## niobium(IV) fluoride (I4/mmm)
r2SCAN+rVV10 results
net magnetization: 0.0 μB/atom

## WO3 (P-421m)
r²SCAN results
net magnetization: 0.0 μB/atom